Calculated properties

Task: estimate the r²SCAN result for tetragonal YHfRh2 (P4/mmm, #123).
Answer: mean Bader basin volume (Y) 14.9 Å³, mean Bader basin volume (Hf) 13.1 Å³ and mean Bader basin volume (Rh) 23.3 Å³

Task: estimate the r²SCAN+rVV10 result for Rb3Np3TiS8 (R-3m).
Answer: mean Bader basin volume (Rb) 27.7 Å³, mean Bader basin volume (Np) 20.8 Å³, mean Bader basin volume (Ti) 9.9 Å³ and mean Bader basin volume (S) 31.6 Å³

Q: What does r²SCAN give for orthorhombic YPtIn4 (Cmcm, #63)?
A: The mean Bader basin volume (Y) is 17.9 Å³, the mean Bader basin volume (Pt) is 25.4 Å³ and the mean Bader basin volume (In) is 23.7 Å³.

Task: estimate the r²SCAN result for orthorhombic CaZnGa2 (Cmcm, #63).
Answer: mean Bader basin volume (Ca) 13.8 Å³, mean Bader basin volume (Zn) 18.8 Å³ and mean Bader basin volume (Ga) 22.2 Å³

Task: estimate the r²SCAN result for tetragonal LaNi2SbAs (P4/nmm, #129).
Answer: mean Bader basin volume (La) 21.2 Å³, mean Bader basin volume (Ni) 14.3 Å³, mean Bader basin volume (Sb) 24.6 Å³ and mean Bader basin volume (As) 19.2 Å³

Task: estimate the r²SCAN result for monoclinic Ca3Al2TiO8 (P21, #4).
Answer: mean Bader basin volume (Ca) 11.3 Å³, mean Bader basin volume (Al) 3.4 Å³, mean Bader basin volume (Ti) 6.7 Å³ and mean Bader basin volume (O) 13.8 Å³

Task: estimate the r²SCAN result for orthorhombic V4Mo3Rh (Pmmm, #47).
Answer: mean Bader basin volume (V) 10.4 Å³, mean Bader basin volume (Mo) 17.5 Å³ and mean Bader basin volume (Rh) 18.7 Å³

Task: estimate the r²SCAN result for orthorhombic ScPdAl (Pnma, #62).
Answer: mean Bader basin volume (Sc) 11.5 Å³, mean Bader basin volume (Pd) 30.5 Å³ and mean Bader basin volume (Al) 10.7 Å³

Task: estimate the r²SCAN+rVV10 result for monoclinic K3AuI (P21/m, #11).
Answer: mean Bader basin volume (K) 30.6 Å³, mean Bader basin volume (Au) 44.4 Å³ and mean Bader basin volume (I) 67.1 Å³

Task: estimate the r²SCAN result for monoclinic Ag3Au6Ge (P21/m, #11).
Answer: mean Bader basin volume (Ag) 15.6 Å³, mean Bader basin volume (Au) 18.8 Å³ and mean Bader basin volume (Ge) 15.6 Å³

Task: estimate the r²SCAN+U+rVV10 result for triclinic TlPbMnCl6 (P1, #1).
Answer: mean Bader basin volume (Tl) 28.7 Å³, mean Bader basin volume (Pb) 25.8 Å³, mean Bader basin volume (Mn) 9.6 Å³ and mean Bader basin volume (Cl) 27.4 Å³

Q: What does r²SCAN+U give for trigonal Rb3Cd2NiF9 (P-3m1, #164)?
A: The mean Bader basin volume (Rb) is 23.9 Å³, the mean Bader basin volume (Cd) is 13.6 Å³, the mean Bader basin volume (Ni) is 8.7 Å³ and the mean Bader basin volume (F) is 14.4 Å³.

Task: estimate the r²SCAN result for tetragonal MgGa9Al2 (P4/mmm, #123).
Answer: mean Bader basin volume (Mg) 6.3 Å³, mean Bader basin volume (Ga) 19.4 Å³ and mean Bader basin volume (Al) 14.1 Å³

Task: estimate the r²SCAN result for tetragonal SrCuNb2O6F (I-4m2, #119).
Answer: mean Bader basin volume (Sr) 15.2 Å³, mean Bader basin volume (Cu) 13.8 Å³, mean Bader basin volume (Nb) 9.7 Å³, mean Bader basin volume (O) 14.3 Å³ and mean Bader basin volume (F) 11.3 Å³

Task: estimate the r²SCAN result for tetragonal Ti2Mn2Fe2GeSi (P-4m2, #115).
Answer: mean Bader basin volume (Ti) 10.2 Å³, mean Bader basin volume (Mn) 12.6 Å³, mean Bader basin volume (Fe) 13.3 Å³, mean Bader basin volume (Ge) 17.6 Å³ and mean Bader basin volume (Si) 16.5 Å³

Q: What does r²SCAN+rVV10 give for orthorhombic C11H10Cl2N2O9 (P21212, #18)?
A: The mean Bader basin volume (C) is 9.7 Å³, the mean Bader basin volume (H) is 4.7 Å³, the mean Bader basin volume (O) is 16.8 Å³, the mean Bader basin volume (N) is 12.2 Å³ and the mean Bader basin volume (Cl) is 5.5 Å³.

Task: estimate the r²SCAN result for monoclinic Zr3Pd4P4 (Pm, #6).
Answer: mean Bader basin volume (Zr) 13.3 Å³, mean Bader basin volume (Pd) 17.5 Å³ and mean Bader basin volume (P) 19.0 Å³

Task: estimate the r²SCAN result for tetragonal Cu2CoGa (P4/mmm, #123).
Answer: mean Bader basin volume (Cu) 11.8 Å³, mean Bader basin volume (Co) 11.8 Å³ and mean Bader basin volume (Ga) 12.6 Å³

Q: What does r²SCAN give for Pt2Mo-type VNi2 (Immm, #71)?
A: The mean Bader basin volume (V) is 9.5 Å³ and the mean Bader basin volume (Ni) is 11.9 Å³.

Task: estimate the r²SCAN result for Mn2Ir5GeB2 (P4/mbm).
Answer: mean Bader basin volume (Mn) 10.1 Å³, mean Bader basin volume (Ir) 16.9 Å³, mean Bader basin volume (Ge) 11.0 Å³ and mean Bader basin volume (B) 6.1 Å³

Task: estimate the r²SCAN result for tetragonal FeRh4Cu (P4/mmm, #123).
Answer: mean Bader basin volume (Fe) 10.2 Å³, mean Bader basin volume (Rh) 14.6 Å³ and mean Bader basin volume (Cu) 10.7 Å³

Task: estimate the r²SCAN result for tetragonal CaAgGa6 (P4/mmm, #123).
Answer: mean Bader basin volume (Ca) 15.3 Å³, mean Bader basin volume (Ag) 19.9 Å³ and mean Bader basin volume (Ga) 20.4 Å³

Task: estimate the r²SCAN+rVV10 result for monoclinic C13H10Cl2N2O (C2/c, #15).
Answer: mean Bader basin volume (C) 9.9 Å³, mean Bader basin volume (H) 5.6 Å³, mean Bader basin volume (O) 15.4 Å³, mean Bader basin volume (N) 13.9 Å³ and mean Bader basin volume (Cl) 31.9 Å³

Q: What does r²SCAN+rVV10 give for rhombohedral LiC3O3N3H3Cl (R3m, #160)?
A: The mean Bader basin volume (Li) is 3.2 Å³, the mean Bader basin volume (C) is 4.0 Å³, the mean Bader basin volume (O) is 19.7 Å³, the mean Bader basin volume (N) is 13.8 Å³, the mean Bader basin volume (H) is 2.5 Å³ and the mean Bader basin volume (Cl) is 34.3 Å³.